First-principles data

- rhombohedral Cu3Ni (space group R-3m): PBEsol+DMFT at 600 K with a fixed double counting, paramagnetic paramagnet's gap by DMFT 0.0 eV, mass enhancement by DMFT 1.67, electronic heat capacity coefficient γ by DMFT, per formula unit 10.2 mJ/(mol K²), largest instantaneous local moment along one axis by DMFT 1.02 μB, paramagnet's largest lasting local moment along one axis by DMFT 0.25 μB; vs lab value: Cu0.75Ni0.25 (alloy, Fm-3m): band gap = 0 eV (metallic, no gap)
- tetradymite-type Sb2Te2Se (space group R-3m): r²SCAN+rVV10 density 6.18 g/cm³, energy above competing phases -12 meV/atom, cohesive energy 2.86 eV/atom